{"compound": "Ta2TiCo9", "space_group": "P-3m1", "system": "+3% biaxial strain in the (0001) plane", "method": "EAM (force field)", "remark": "without LO-TO splitting", "maximum zone-center phonon frequency (no LO-TO splitting) [1/cm]": 324}
{"compound": "PdSnTe", "space_group": "F4̄3m, No. 216", "method": "r²SCAN-L", "enthalpy of formation [eV/atom]": -0.3}
{"compound": "Al₄CN₂O", "space_group": "I4̄2m, No. 121", "method": "PBEsol on HSE06 bands with spin–orbit coupling", "electron mobility (directional average, 300 K) [cm² V⁻¹ s⁻¹]": 466.6, "basal-plane electron mobility at 300 K [cm² V⁻¹ s⁻¹]": 441.7, "c-axis component of the electron mobility tensor at 300 K [cm² V⁻¹ s⁻¹]": 516.3, "hole mobility at 300 K averaged over x, y and z [cm² V⁻¹ s⁻¹]": 78.69, "hole drift mobility μp (⊥ c, T = 300 K) [cm² V⁻¹ s⁻¹]": 58.03, "hole mobility μh along [001] at 300 K [cm² V⁻¹ s⁻¹]": 120.0}
{"compound": "HfTiSi", "space_group": "P-62m", "method": "PET-OMat-S (machine-learned potential)", "K0 [GPa]": 138}
{"compound": "Sr₂NiZnN", "space_group": "P4/mmm, No. 123", "method": "DFT-PBEsol", "K0 [GPa]": 63}
{"compound": "MgScB4", "space_group": "Pmma", "system": "2 + 2 superlattice", "method": "DFT-r2SCAN", "average distance d_avg from Sc to the 12 nearest atoms [Å]": 2.514}
{"compound": "KNa2Au3SbP", "space_group": "R3m", "system": "+0.8% biaxial strain in the (0001) plane", "method": "DFT-r2SCAN", "relative change in the (0001) interplanar spacing [%]": -0.644}
{"compound": "GaHI", "space_group": "Immm", "method": "DFT-PBEsol", "cell volume per atom [Å³/atom]": 29}